Au substituting for Mg in tetragonal magnesium fluoride was studied in HSE06 hybrid DFT, where its distance between Au and its nearest neighbor F in the -1 charge state equals 2.20 angstrom, its Au displacement from the ideal lattice site, charge state -1 equals 0.03 angstrom, its distance between Au and its nearest neighbor F in the -3 charge state equals 2.55 angstrom and its Au displacement from the ideal lattice site, charge state -3 equals 1.52 angstrom.